Computed values

a ferroelectric Pca2_1 ZrO2(001) film sandwiched between Ti-terminated TiN(111) electrodes under short-circuit conditions (8 cation planes thick, rock-salt TiN strained to fit the film, abrupt single-domain model, polarization counted from cubic fluorite, with 1/2 H added for each outermost cation at its top interface, polarized away from the top interface) was studied in LDA on r2SCAN+rVV10 geometries (remark: not checked against measurements; a band edge is near the Fermi level in r2SCAN+rVV10, so carriers may spill into the film), where its out-of-plane electric field Ez inside the film (negative if antiparallel to P) equals -1.8 MV/cm. the Pt(111)/Pca2_1-Hf0.5Zr0.5O2(111)/Pt(111) junction in short circuit (6 cation planes thick, ordered alloy, fcc Pt strained to fit the film, abrupt single-domain model, polarization counted from cubic fluorite, with Y in place of all the outermost cations and 1/2 O removed for each outermost cation at its top interface, polarized away from the top interface) was studied in RPBE on r2SCAN+rVV10 geometries (remark: not checked against measurements), where its out-of-plane electric field Ez inside the film (negative if antiparallel to P) equals -6.1 MV/cm. Within LDA on r2SCAN+rVV10 geometries, the Ag/o-HfO2/Ag stack in short circuit ((001)-oriented Pca2_1 film, (111)-oriented metal) (single-domain film of 8 cation layers, sharp interfaces, fcc Ag electrodes strained to the film lattice, P relative to cubic fluorite) (remark: not checked against measurements) is found to have an out-of-plane electric field Ez inside the film (negative if antiparallel to P) of -0.4 MV/cm. Within r2SCAN+rVV10, a ferroelectric Pca2_1 Hf0.5Zr0.5O2(001) film sandwiched between Ti-terminated TiN(111) electrodes under short-circuit conditions (8 cation planes thick, ordered alloy, rock-salt TiN strained to fit the film, single domain, polarization counted from cubic fluorite, with Ge in place of all the outermost cations at its top interface, polarized away from the top interface) (remark: not checked against measurements; an interface reacted; the film became distorted at an interface) is found to have an out-of-plane electric field Ez inside the film (negative if antiparallel to P) of -10.7 MV/cm. Within PBEsol on r2SCAN+rVV10 geometries, the Mo(110)/wz-Al0.67Sc0.33N(0001)/Mo(110) heterostructure under short-circuit conditions (8 cation planes thick, ordered alloy with zigzag chains of the rarer cation, at -1% biaxial strain, bcc Mo strained to fit the film, abrupt single-domain model) (remark: not checked against measurements; the electrode is strained by up to 5.3%) is found to have an out-of-plane electric field Ez inside the film (negative if antiparallel to P) of -0.5 MV/cm. the Mo/o-Hf0.5Zr0.5O2/Mo stack in short circuit ((001)-oriented Pca2_1 film, (110)-oriented metal) (thickness 8 cation planes, ordered alloy, bcc Mo electrodes strained onto the film, abrupt single-domain, P with respect to cubic fluorite, top interface with its first electrode layer replaced by W, P directed toward the top) was studied in TASK on r2SCAN+rVV10 geometries (remark: not checked against measurements), where its out-of-plane electric field Ez inside the film (negative if antiparallel to P) equals 2.7 MV/cm. Within LDA on r2SCAN+rVV10 geometries, the V(110)/wz-GaN(0001)/V(110) heterostructure under short-circuit conditions (N = 8 cation layers, bcc V electrodes in-plane strained to the film, one domain) (remark: not checked against measurements; an interface reacted; a band edge is near the Fermi level in r2SCAN+rVV10, so carriers may spill into the film) is found to have an out-of-plane electric field Ez inside the film (negative if antiparallel to P) of 5.7 MV/cm. the Ir(111)/wz-Al0.86B0.14N(0001)/Ir(111) heterostructure under short-circuit conditions (film: 8 cation layers, single domain, alloy ordering: zigzag minority-cation chains, electrodes: FCC Ir strained to film, interfaces: abrupt) was studied in r2SCAN+rVV10 (remark: not checked against measurements), where its out-of-plane electric field Ez inside the film (negative if antiparallel to P) equals -4.1 MV/cm. a shorted capacitor of polar (Pca21) Hf0.5Zr0.5O2 (001) between Au(111) electrodes (8 cation planes thick, ordered alloy, fcc Au strained to fit the film, abrupt single-domain model, polarization counted from cubic fluorite) was studied in PBEsol on r2SCAN+rVV10 geometries (remark: not checked against measurements; an electrode reconstructed), where its out-of-plane electric field Ez inside the film (negative if antiparallel to P) equals 0.6 MV/cm. Within RPBE on r2SCAN+rVV10 geometries, a shorted Hf0.5Zr0.5O2 FeCAP (Pca21 phase, (001) orientation) with RuAl(110) on both sides (ferroelectric: ordered alloy, 8 cation layers, single domain, electrodes: CsCl-type RuAl strained to the ferroelectric, interfaces: abrupt, polarization reference: cubic fluorite) (remark: not checked against measurements) is found to have an out-of-plane electric field Ez inside the film (negative if antiparallel to P) of 0.4 MV/cm. the Mo/o-HfO2/Mo stack in short circuit ((001)-oriented Pca2_1 film, (110)-oriented metal) (8 cation planes thick, bcc Mo strained to fit the film, abrupt single-domain model, polarization counted from cubic fluorite, with 1 O added for each outermost cation at its top interface, polarized away from the top interface) was studied in RPBE on r2SCAN+rVV10 geometries (remark: not checked against measurements), where its out-of-plane electric field Ez inside the film (negative if antiparallel to P) equals 0.2 MV/cm. Within r2SCAN+rVV10, a shorted capacitor of tetragonal (P4mm) PbZr0.5Ti0.5O3 (001) between Ir(001) electrodes (17 cation planes thick, ending in PbO, ordered alloy, fcc Ir strained to fit the film, abrupt single-domain model) (remark: not checked against measurements) is found to have an out-of-plane electric field Ez inside the film (negative if antiparallel to P) of 0.3 MV/cm. the Rh(001)/Pca2_1-Hf0.5Zr0.5O2(001)/Rh(001) junction in short circuit (tFE = 8 cation layers, ordered alloy, Rh (FCC) strained to match the FE, single domain, abrupt metal/FE interfaces, P = 0 for cubic fluorite) was studied in self-consistent HSE06 on r2SCAN+rVV10 geometries (remark: not checked against measurements; the electrode is strained by up to 6.2%; an electrode reconstructed; a hybrid is unreliable in the metal), where its out-of-plane electric field Ez inside the film (negative if antiparallel to P) equals 3.9 MV/cm. Within LDA on r2SCAN+rVV10 geometries, a shorted capacitor of polar (Pca21) Hf0.5Zr0.5O2 (001) on Ti-ended TiN(111) and under Au(111) (8 cation planes thick, ordered alloy, rock-salt TiN and fcc Au strained to fit the film, abrupt single-domain model, polarization counted from cubic fluorite, polarized away from the top interface) (remark: not checked against measurements; the film became distorted at an interface) is found to have an out-of-plane electric field Ez inside the film (negative if antiparallel to P) of -10.3 MV/cm. a shorted capacitor of polar (Pca21) Hf0.5Zr0.5O2 (001) between O-ended IrO2(100) electrodes (8 cation planes thick, ordered alloy, rutile IrO2 strained to fit the film, abrupt single-domain model, polarization counted from cubic fluorite, with 1/2 O added for each outermost cation at its top interface, polarized toward the top interface) was studied in r2SCAN+rVV10 (remark: not checked against measurements; an electrode reconstructed), where its out-of-plane electric field Ez inside the film (negative if antiparallel to P) equals 4.1 MV/cm. the W(110)/wz-Zn0.67Mg0.33O(0001)/W(110) heterostructure under short-circuit conditions (film of 8 cation monolayers, minority cations ordered in zigzag chains, bcc W strained in-plane to the film, single-domain) was studied in r2SCAN+rVV10 (remark: not checked against measurements; the electrode is strained by up to 5.7%; an interface reacted; carriers spilled into the film in r2SCAN+rVV10, so barriers and fields reflect a pinned band edge, not the interface), where its out-of-plane electric field Ez inside the film (negative if antiparallel to P) equals 3.8 MV/cm.